Calculations on Zr2RhHg (P4/mmm) with LDA (remark: without LO-TO splitting) yield a highest optical phonon frequency at Γ of 195 cm⁻¹. With GGA-PBEsol, we obtain for WC-type tantalum monocarbide ([11-20]–[1-100] shear strain: +2.25%) (remark: without LO-TO splitting) a highest optical phonon frequency at Γ of 523 cm⁻¹. With MACE-MPA-0 (machine-learned potential), we obtain for Ti4Zn (I4/mmm) (-2.4% (100) biaxial strain) (remark: without LO-TO splitting) a highest optical phonon frequency at Γ of 257 cm⁻¹. With PET-MAD-S 1.6 (machine-learned potential), we obtain for B5N3As2 (Imm2) (remark: without LO-TO splitting) a highest optical phonon frequency at Γ of 1026 cm⁻¹.